DFT results

Crystal & Case & Method & Remark & Result \\
\hline
hydroxylated anatase TiO2(001) slab with 4.7 terminally bound OH per nm² of surface & F atom (bonded to Ti of the surface; one of 2 alike) of reacted XeF2 (split into Xe (with no bond to the surface) and 2 × F (on Ti)), areal coverage of 0.78 per square nanometer & PBEsol ΔSCF on r2SCAN+rVV10 geometries & not checked against measurements; the real surface's full reconstruction is left out; other products may be lower & F 1s core-level shift (CLS) from the line of F bound to Xe in gas-phase XeF2 -2.08 eV \\
bare amorphous Al2O3 & F atom (bonded to W, and to Al of the surface; one of 2 alike) of intact adsorbed WF6, coverage 0.90 per nm² & HSE06 ΔSCF on r2SCAN+rVV10 geometries & not checked against measurements; one small patch, and a learned potential made the glass; partly dissociated, with a bond stretched by over 18%; at best metastable, as a reacted form is lower & F 1s core-level shift (CLS) from the line of F bound to W in gas-phase WF6 -1.15 eV \\